Simulation summary

Q: What does r²SCAN+rVV10 give for a gain peak (mostly the rock of CH3 bonded to N; the higher in wavenumber of 2 such) in the infrared difference spectrum (after less before, reacting groups only, field normal to the surface, 20 cm-1 line width) of the step O-SiMe3* + Sn(NMe2)4 → O-Sn(NMe2)3* + SiMe3(NMe2) (earlier: SiMe3(NMe2) binds at O-H and loses NMe2 as HNMe2) on OH-terminated α-cristobalite SiO2(101) with 4.9 single Si-OH groups per nm² (simulation cell of 1.6 nm²) (remark: not checked against measurements; the product may have lower forms)?
A: The IR intensity increase ΔI per cell, as one line of the same peak height is 24 km/mol.

Task: estimate the r²SCAN+rVV10 result for a surface W atom (bonded to 10 W, and to Si of the adsorbate; 0.1 Å above the adsorbate-free surface's top heavy atom) beside the adsorbed product of the step SiH3(NiPr2) → SiH3* + NiPr2* on W(110) (clean surface) (adsorbed at a surface density of 0.88 × 10¹⁴ per cm²) (remark: the product may have lower forms).
Answer: d_min(W–W) 2.70 angstrom, length of the longest tungsten–tungsten bond 3.19 angstrom and d(W–Si_ads) 2.63 angstrom